Calculated properties

Ir(111), with a quarter layer of O in fcc hollows (2×2), surface Ir atom (bonded to 9 Ir, and to C of the adsorbate; 1.0 Å below the adsorbate-free surface's top heavy atom) beside reacted W(CO)6 (split into C4O4W (on Ir and O) and 2 × CO (on Ir)), coverage 0.98 per nm² / RPBE ΔSCF on r2SCAN+rVV10 geometries (remark: its lab check passed, but had no case like this; other products may be lower) / iridium 4f7/2 electron binding energy below the Fermi level after calibration against a single experimental peak 60.54 eV / Ir 4f7/2 CLS relative to the substrate component -0.27 eV